Simulation summary

When Pt3Rh3Ti2 (Pmmm) is calculated with r²SCAN, the resistivity times mean free path along worst axis is 13.2 ×10⁻¹⁶ Ω m².

When NiCo3 (R-3m) is calculated with r²SCAN, the resistivity times mean free path along worst axis is 9.53 ×10⁻¹⁶ Ω m² and the spin polarisation of current is 51 %.

When Au4Ir3RhLa8 (R-3m) is calculated with r²SCAN, the resistivity times mean free path along worst axis is 30.1 ×10⁻¹⁶ Ω m².

When Sc2Au8Ga (Immm) is calculated with r²SCAN, the resistivity times mean free path along worst axis is 39.2 ×10⁻¹⁶ Ω m².

When Pd6ScCa (P4/mmm) is calculated with r²SCAN, the resistivity times mean free path along worst axis is 13.1 ×10⁻¹⁶ Ω m².

When CuTb2Ge6 (Amm2) is calculated with r²SCAN, the resistivity times mean free path along worst axis is 37.0 ×10⁻¹⁶ Ω m².

When Au4CaGe (Pmma) is calculated with r²SCAN, the resistivity times mean free path along worst axis is 32.9 ×10⁻¹⁶ Ω m².

We ran r²SCAN on ZnCuPt (P3m1) and found that its resistivity times mean free path along worst axis is 14.5 ×10⁻¹⁶ Ω m².

When Y3PSe2 (Immm) is calculated with r²SCAN, the resistivity times mean free path along worst axis is 26.5 ×10⁻¹⁶ Ω m².

We ran r²SCAN+rVV10 on Am2RbCl8 (C2/m) and found that its resistivity times mean free path along worst axis is 163 ×10⁻¹⁶ Ω m² and its spin polarisation of current is 100 %.

We ran r²SCAN on Mg3CaSr2 (P4/mmm) and found that its resistivity times mean free path along worst axis is 14.5 ×10⁻¹⁶ Ω m².

We ran r²SCAN on FeTaHf2 (P4/mmm) and found that its resistivity times mean free path along worst axis is 17.5 ×10⁻¹⁶ Ω m² and its spin polarisation of current is -7 %.

When PdDyGe (Pmmn) is calculated with r²SCAN, the resistivity times mean free path along worst axis is 41.6 ×10⁻¹⁶ Ω m².

We ran r²SCAN on Y6Rh2Bi (Immm) and found that its resistivity times mean free path along worst axis is 51.7 ×10⁻¹⁶ Ω m² and its spin polarisation of current is -15 %.

When AgCuYSi2 (I-4m2) is calculated with r²SCAN, the resistivity times mean free path along worst axis is 20.2 ×10⁻¹⁶ Ω m².

When Zr4SiTe2 (I4/mcm) is calculated with r²SCAN, the resistivity times mean free path along worst axis is 52.7 ×10⁻¹⁶ Ω m².

When SnZnAg3 (P21/m) is calculated with r²SCAN, the resistivity times mean free path along worst axis is 13.9 ×10⁻¹⁶ Ω m².

We ran r²SCAN on SnGa5Zn (P4/mmm) and found that its resistivity times mean free path along worst axis is 9.04 ×10⁻¹⁶ Ω m².

We ran r²SCAN+rVV10 on La5SrSe6 (C2/m) and found that its resistivity times mean free path along worst axis is 20.9 ×10⁻¹⁶ Ω m².

When Ga2Zn2SrBa2 (R-3m) is calculated with r²SCAN+rVV10, the resistivity times mean free path along worst axis is 46.4 ×10⁻¹⁶ Ω m² and the spin polarisation of current is 44 %.

We ran r²SCAN on NiCa3C4 (C2/m) and found that its resistivity times mean free path along worst axis is 33.9 ×10⁻¹⁶ Ω m².

When ZnCu2Mg2 (C2/c) is calculated with r²SCAN, the resistivity times mean free path along worst axis is 14.8 ×10⁻¹⁶ Ω m².

When NbCoAl (P-62m) is calculated with r²SCAN, the resistivity times mean free path along worst axis is 106 ×10⁻¹⁶ Ω m² and the spin polarisation of current is 17 %.

When Sn3Ir4MgSr2 (P-4m2) is calculated with r²SCAN, the resistivity times mean free path along worst axis is 24.9 ×10⁻¹⁶ Ω m².

When Au2V3 (I4/mmm) is calculated with r²SCAN, the resistivity times mean free path along worst axis is 24.3 ×10⁻¹⁶ Ω m².

We ran r²SCAN on Zn7Sr2Si (P-4m2) and found that its resistivity times mean free path along worst axis is 25.3 ×10⁻¹⁶ Ω m².

When YCu3P2 (C2/m) is calculated with r²SCAN, the resistivity times mean free path along worst axis is 53.2 ×10⁻¹⁶ Ω m².

When PdRh2MgB (P4/mmm) is calculated with r²SCAN, the resistivity times mean free path along worst axis is 14.9 ×10⁻¹⁶ Ω m² and the spin polarisation of current is -27 %.

When AlAu3Ag2 (Cmmm) is calculated with r²SCAN, the resistivity times mean free path along worst axis is 11.5 ×10⁻¹⁶ Ω m².

We ran r²SCAN on Y5Ge6 (Cmmm) and found that its resistivity times mean free path along worst axis is 57.8 ×10⁻¹⁶ Ω m².

We ran r²SCAN on GaRu4Nb3 (R-3m) and found that its resistivity times mean free path along worst axis is 30.4 ×10⁻¹⁶ Ω m² and its spin polarisation of current is 24 %.

When RhCo2Nb (P4/mmm) is calculated with r²SCAN, the resistivity times mean free path along worst axis is 13.8 ×10⁻¹⁶ Ω m² and the spin polarisation of current is -43 %.